{"compound": "B32 LiCd", "method": "r²SCAN", "absorption of a small sphere in water (400 to 700 nm) [μm²/μm³]": 38, "absorption of a small sphere in water (700 to 1350 nm) [μm²/μm³]": 1.3}